Within r²SCAN with HSE06 band edges, W/InP(110) (remark: this method failed a lab check: a barrier's change between two contacts on one III–V crystal; this method failed a lab check: a barrier's change between two nitrides or other such compounds on Si or Ge) is found to have an electron barrier height of 0.36 eV and a hole barrier height of 0.98 eV.

Pm-3m HoTl(110)/C2/c Y2SiO5(20-1) was studied in r²SCAN+rVV10 with HSE06 band edges (remark: this method failed a lab check: a barrier's change between two metals on one substrate; 4f levels left out), where its electron barrier height equals 1.32 eV and its hole barrier height equals 5.24 eV.

Within r²SCAN with HSE06 band edges, CaSi/Si(110), with Zr segregated at the interface (remark: this method failed its lab check) is found to have an electron barrier height of 0.50 eV and a hole barrier height of 0.62 eV.

Within r²SCAN+rVV10 with HSE06 band edges, Im-3m Li(110) on Pnma GdAlO3(100) (remark: this method failed a lab check: a barrier's change between two metals on one substrate; 4f levels left out) is found to have an electron barrier height of 2.03 eV and a hole barrier height of 4.81 eV.

P6/mmm TiB2(0001) on Pnma YFeO3(110) was studied in r²SCAN+rVV10 with HSE06 band edges (remark: this method failed a lab check: a barrier's change between two metals on one substrate), where its electron barrier height equals 0.97 eV and its hole barrier height equals 2.66 eV.

Within r²SCAN with HSE06 band edges, Eu/InGaAs2(001) (remark: this method failed a lab check: a barrier's change between two contacts on one III–V crystal; this method failed a lab check: a barrier's change between two nitrides or other such compounds on Si or Ge) is found to have an electron barrier height of -0.48 eV and a hole barrier height of 1.00 eV.

Within r²SCAN with HSE06 band edges, PtCoO2/β-Ga2O3(100) (remark: this method failed its lab check) is found to have an electron barrier height of 3.12 eV and a hole barrier height of 1.07 eV.

Tb/Cd2SeTe(001) was studied in r²SCAN with HSE06 band edges (remark: this method failed a lab check: a barrier's change between two contacts on one III–V crystal; this method failed a lab check: a barrier's change between two nitrides or other such compounds on Si or Ge; 4f levels left out), where its electron barrier height equals -0.15 eV and its hole barrier height equals 1.25 eV.

Within r²SCAN+rVV10 with HSE06 band edges, Fm-3m LaS(100)/P6_3/m Si3N4(10-10) (remark: this method failed a lab check: a barrier's change between two metals on one substrate) is found to have an electron barrier height of 3.17 eV and a hole barrier height of 2.62 eV.

Within r²SCAN with HSE06 band edges, Y3Si5 on ZnO(0001) (remark: this method failed its lab check) is found to have an electron barrier height of -0.07 eV and a hole barrier height of 2.57 eV.

P-6m2 ZrTe(10-10)/Ibam SiS2(010) was studied in r²SCAN+rVV10 with HSE06 band edges (remark: this method failed a lab check: a barrier's change between two metals on one substrate), where its electron barrier height equals 1.41 eV and its hole barrier height equals 2.46 eV.

Yb/ZnTe(001) was studied in r²SCAN with HSE06 band edges (remark: this method failed a lab check: a barrier's change between two contacts on one III–V crystal; this method failed a lab check: a barrier's change between two nitrides or other such compounds on Si or Ge), where its electron barrier height equals 0.12 eV and its hole barrier height equals 1.84 eV.